Computed values

regular O site near the interface between amorphous InGa₃Zn₂O₈ and amorphous Al₂O₃ on top of it, 1.9 Å into the amorphous Al2O3 from interface 2, total charge +1, reaction: O-H → H on another O, sought towards the channel's middle; HSE06 + transition-state theory with a kT/h prefactor (remark: one path at one site in one model; not checked against measurements); log10(k_forward [s⁻¹]), ZPE included, at 125 °C: 7.9; log10(k_forward [s⁻¹]), ZPE included, at 400 °C: 10.2
C in Fd-3m, interstitial Zn, neutral; PBEsol (remark: from a small supercell, whose images affect the defect strongly); minimum zinc–carbon separation r_min: 1.71 Å; bond-stretching force constant k between Zn and its nearest C neighbor: 28.5 eV/Å²; distance between Zn and its 2nd closest neighboring C atom: 1.73 Å; bond-stretching force constant between zinc and its 2nd closest carbon atom: 29.4 eV/Å²; d(Zn–C) for the 3rd–4th nearest C atoms: 1.79 Å; radial force constant per pair for the 3rd to 4th shortest Zn–C distances: 21.7 eV/Å²